First-principles data

crystal, symmetry, method, result
Y2FeIr4P3, P-4m2, r2SCAN, 3p orbital population per P atom (occupied states) 3.6; occupied P 3p band center relative to the Fermi level -5.62 eV
Na2CaIrCl8, "P2/m, #10", r2SCAN+rVV10, mean Bader charge on sodium atoms 0.88 e; mean Bader charge on calcium atoms 1.61 e; mean Bader charge on iridium atoms 1.27 e; mean Bader charge on chlorine atoms -0.58 e
Nb2RuAu, "P4/mmm, #123", r2SCAN, mean Bader charge on niobium atoms 1.00 e; mean Bader charge on ruthenium atoms -0.70 e; mean Bader charge on gold atoms -1.30 e
C6H15NO4, "C2, #5", r2SCAN+rVV10, electron DOS effective mass 5.0 m_e; effective density of states at the conduction band edge at 300 K 2.8e+20 cm^-3; energy difference between the first and second conduction bands 0.47 eV; hole effective mass m_p* 33 m_e; density-of-states mass m_d* for holes 18 m_e; N_V (300 K) 1.9e+21 cm^-3
barium orthotellurate, "P21/c, #14", r2SCAN, conduction-band effective mass 0.66 m_e
AgMnTe3, "C2/c, #15", r2SCAN+rVV10, atomic volume 27.1 Å³/atom
Lu2Pd2In, "P4/mbm, #127", r2SCAN, Lu 5d projected DOS at the Fermi level (states/eV per Lu atom) 0.53; Lu 4f projected DOS at the Fermi level (states/eV per Lu atom) 0.002; Pd 4d projected DOS at the Fermi level (states/eV per Pd atom) 0.11; In 5s projected DOS at the Fermi level (states/eV per In atom) 0.034; In 5p projected DOS at the Fermi level (states/eV per In atom) 0.55
AgSbSO2F6, "P21/c, #14", r2SCAN shifted to the HSE06 gap, lowest photon energy with direct absorption coefficient α_dir ≥ 1 μm⁻¹ 4.35 eV; calculated energy difference ΔE (absorption onset minus band gap) 0.06 eV; lowest photon energy with direct absorption coefficient α_dir ≥ 10 μm⁻¹ 4.72 eV; α at 589 nm (direct transitions only) 0.00 per μm; limiting efficiency of a 0.5-micrometre-thick solar cell based on the direct absorption spectrum 0.0 %
CoZnGe, "P42/mmc, #131", r2SCAN, colour parameter L* 65; CIELAB a* -1; b* value -5; chroma C* 6
Ti2Mn2Ir2AlSi, P-4m2, r2SCAN, magnetisation μ_0M 0.11 T; spin polarization of the density of states at the Fermi level -77 %
Ti5Te4, "I4/m, #87", r2SCAN, logarithmic derivative of the magnetic moment with respect to volume 2.28; K 38.6 GPa
CsRb2TiCl6, "Pmmn, #59", r2SCAN+U+rVV10, formation energy relative to the convex hull 45 meV atom⁻¹; density 2.64 g/cm^3